Crystal	Case	Method	Remark	Result
Sb in place of one W atom 4.4 Å below the W(110) surface	-	RPBE on rescaled rev-vdW-DF2 geometries	the same calculation in rev-vdW-DF2 missed its lab check on pure metals	ΔE_sub (Sb from SbH3(g) − 3/2 H2(g), W to W(s)) 1.20 eV
W-substituted tetragonal MoSi2(112) (Si-terminated, one Si → W, site depth 4.4 Å)	-	r2SCAN+rVV10 on rescaled rev-vdW-DF2 geometries	the same calculation in rev-vdW-DF2 missed its lab check on pure metals	energy to replace one silicon atom with tungsten using the elemental solids as reservoirs 2.73 eV
S_Ta defect 3.3 Å beneath the Si-terminated (10-12) surface of TaSi2	S shifts off the site during geometry optimization	BEEF-vdW on rescaled rev-vdW-DF2 geometries	the same calculation in rev-vdW-DF2 missed its lab check on pure metals; a host atom moved far off its site; metastable, as a structure with a displaced host atom lies lower	ΔE for host + H2S(g) → host with S replacing one Ta + H2(g) + Ta(s) 3.74 eV; segregation energy relative to the equivalent site 4.2 Å below the surface (negative if this site is favored) -0.55 eV
Ta_Pd defect 4.5 Å below the Pd(111) surface	-	RPBE on rescaled rev-vdW-DF2 geometries	the same calculation in rev-vdW-DF2 missed its lab check on pure metals	energy to replace one palladium atom with tantalum using the elemental solids as reservoirs -3.03 eV
substitutional Al at a top-layer Si site of Co/Si-terminated CoSi(100)	-	RPBE on rescaled rev-vdW-DF2 geometries	the same calculation in rev-vdW-DF2 missed its lab check on pure metals; the clean slab may be magnetic	energy to replace one silicon atom with aluminum using the elemental solids as reservoirs 0.22 eV
B substituting for one Ti atom at a depth of 4.2 Å in Al-terminated γ-TiAl(110)	hkl relative to the axes of the 4-atom unit cell	BEEF-vdW on rescaled rev-vdW-DF2 geometries	the same calculation in rev-vdW-DF2 missed its lab check on pure metals	ΔE_sub (B from BH3(g) − 3/2 H2(g), Ti to Ti(s)) 0.92 eV
Si-terminated NiSi2(111) surface with one Si atom at 4.6 Å depth replaced by Al	-	rev-vdW-DF2	this method missed its lab check on pure metals	energy to replace one silicon atom with aluminum using the elemental solids as reservoirs -0.79 eV
substitutional Hf on one Si site 0.6 Å below the Si-terminated C54-TiSi2(111) surface	axis convention a < b < c	rev-vdW-DF2	this method missed its lab check on pure metals; the clean surface is partly reconstructed	energy to replace one silicon atom with hafnium using the elemental solids as reservoirs 1.50 eV; segregation energy relative to the equivalent site 4.4 Å below the surface (negative if this site is favored) 0.30 eV
Ti_Ta defect 4.0 Å beneath the Al-terminated (110) surface of Al3Ta	-	RPBE on rescaled rev-vdW-DF2 geometries	the same calculation in rev-vdW-DF2 missed its lab check on pure metals	energy to replace one tantalum atom with titanium using the elemental solids as reservoirs -0.30 eV
Cl_Ta defect 2.2 Å below the Ta(110) surface	Cl shifts off the site during geometry optimization	r2SCAN+rVV10 on rescaled rev-vdW-DF2 geometries	the same calculation in rev-vdW-DF2 missed its lab check on pure metals	E_f(Cl_Ta) vs. HCl(g) − 0.5 H2(g) and solid Ta 2.65 eV; segregation energy relative to the equivalent site 4.6 Å below the surface (negative if this site is favored) 0.25 eV
substitutional Ag at a lattice site 0.7 Å below the stepped Ir(211) surface	-	rev-vdW-DF2	this method missed its lab check on pure metals	energy to replace one iridium atom with silver using the elemental solids as reservoirs 0.22 eV; segregation energy relative to the equivalent site 4.6 Å below the surface (negative if this site is favored) -1.32 eV
Ti substituting for one Si atom at a depth of 5.1 Å in Si/Ti-terminated Ti5Si3(0001)	-	r2SCAN+rVV10 on rescaled rev-vdW-DF2 geometries	the same calculation in rev-vdW-DF2 missed its lab check on pure metals; the slab may have a lower magnetic state	energy to replace one silicon atom with titanium using the elemental solids as reservoirs 3.23 eV